Calculated properties

O$_{2}$Rh in #136, (110) surface plane, d$_{slab}$ = 12.7 Å
functional: r2SCAN meta-GGA
work function: 6.68 eV